Simulation summary

Task: estimate the r²SCAN result for cubic YOF [F-43m].
Answer: ΔE(VB1–VB2) 0.00 eV